| Crystal | Space group | System | Functional | Remark | Result | experiment |
|---|---|---|---|---|---|---|
| hexagonal Y3ZrB8 | P6/mmm | - | PBE | - | formation energy -0.67 eV per atom | - |
| Nb | Im-3m | - | PBEsol | - | lattice constant a 3.268 Å; density 8.838 g/cm³; mean distance to the nearest neighbour 2.830 Å | a = 3.296 Å (bcc), density 8.57 g/cm³ (cubic, 298 K) |
| trigonal NiRhAl | P3m1 | - | MACE-MPA-0 (machine-learned potential) | - | formation energy -0.37 eV per atom | - |
| trigonal ScAgSe2 | P-3m1 | - | GW (G0W0@PBEsol) | - | theoretical smallest direct gap 1.941 eV | - |
| tetragonal RhNiAg2 | P4/mmm | - | LDA | doubtful: a missing or small moment may come from starting with too little spin, or none | magnetic moment 0.00 μB per atom | - |
| 2H-zinc monosulfide | - | starting prototype: wurtzite | PW91 | - | energy relative to the zinc blende structure 3.10 meV/atom | - |
| tetragonal Sc2GaN3 | I4/mmm | uniaxially strained by -3% along [001] | PBEsol | - | mean transverse strain 0.942 % | - |
| Ga2BP3 | P3m1 | - | PET-OMAD-S (machine-learned potential) | - | elastic constant C44 53.05 GPa; Poisson's ratio (Hill average) 0.254; Vickers hardness (empirical estimate) 8.681 GPa; longitudinal speed of sound in a polycrystal 6.647 km/s; transverse speed of sound in a polycrystal 3.819 km/s; elastic Debye temperature 490.4 K | - |
| rhombohedral GaBAs2 | R3m | (0001) biaxial strain, ε∥ = +2.4%, ε⊥ = 0 | PET-OMat-S (machine-learned potential) | - | energy relative to the unstrained cell 12.00 meV/atom; mean in-plane stress, positive in tension 4.059 GPa | - |
| cubic ordered Rb0.25K0.75Br | Pm-3m | - | PBEsol | - | density 2.963 g/cm³; mean distance to the nearest neighbour 3.320 Å; lattice constant a 6.640 Å; mean distance from K to its 6 nearest neighbours 3.320 Å; mean distance from Rb to its 6 nearest neighbours 3.320 Å | - |
| Ca3MgO4 | Pm-3m | - | PBEsol | - | shear modulus (Hill average) 85.70 GPa; Young's modulus (Hill average) 208.5 GPa; highest zone-centre vibration of the computed cell 425.7 cm⁻¹; Poisson's ratio (Hill average) 0.216; longitudinal speed of sound in a polycrystal 8.351 km/s; transverse speed of sound in a polycrystal 5.023 km/s | - |
| Ca3CdHg2 | P-3m1 | - | PET-OMAD-S (machine-learned potential) | - | volume 26.0 Å³ per atom | - |
| tetragonal titanium(II) hydride | - | - | RPBE | without LO-TO splitting | highest zone-center phonon 1330 cm⁻¹ | - |
| rhombohedral CsBiSe2 | R-3m | - | vdW-DF-C09 | doubtful | hole mass (harmonic mean over directions) 0.618 m_e | - |
| otavite (cadmium(II) carbonate) | R-3c | uniaxially strained by -0.75% along [0001] | rev-vdW-DF2 | - | theoretical band gap 2.86 eV | - |
| wurtzite carborundum | - | at a pressure of 20 GPa | GW (G0W0@PBE) | - | theoretical smallest direct gap 5.191 eV | SiC (3C, F-43m) at ambient pressure: smallest direct gap 6.0 eV (298 K) |
| AlSb | F-43m | +0.75% uniaxial strain along [111] | optB88-vdW | - | hole mass (harmonic mean over directions) 0.162 m_e; energy relative to the unstrained cell 0.459 meV/atom; uniaxial stress, positive in tension 0.663 GPa | unstrained AlSb (zincblende, F-43m): hole mass 0.4 m_e (300 K) |
| zircon-type lutetium(III) phosphate | I41/amd | - | HSE06@PBE | - | theoretical band gap 8.00 eV | band gap 8.27 eV (approximate value) |
| rock-salt titanium(IV) carbide | - | - | PBEsol | - | density of states within about 0.4 eV of the Fermi level 0.163 states/eV per atom; Drude plasma energy (mean over directions) 3.583 eV; resistivity times mean free path, ρλ (mean over directions) 23.62 10⁻¹⁶ Ω m² | - |
| cubic NiCu2Al | F-43m | - | PBEsol | - | lattice constant a 5.702 Å; density 7.625 g/cm³; mean distance to the nearest neighbour 2.469 Å | - |
| tetragonal ordered Ga0.5In0.5N | P-4m2 | - | PBEsol | - | bulk modulus 158 GPa | - |
| tetragonal ordered Ga0.5Al0.5N | P4/mmm | uniaxially strained by -0.75% along [110] | revPBE+D3(BJ) | - | volume 8.7 Å³ per atom | - |
| Pb | Fm-3m | - | PBEsol | doubtful | density of states within about 0.4 eV of the Fermi level 0.489 states/eV per atom | - |
| cubic Li2AgIn | F-43m | - | PBEsol | - | bulk modulus 51 GPa | - |